crystal; symmetry; method; mean electron mass [electron masses]
In2Ga2BAs5; I-4m2; LAK; 0.07